Simulation summary

We ran r2SCAN+rVV10 on a CuInP2S6-type monolayer of CuInP2S6 (at +2% biaxial strain, relaxed from a polar start, dipole pointing up) (remark: this method missed its lab check) and found that its height of the mobile cation above the layer's middle is 1.355 Å.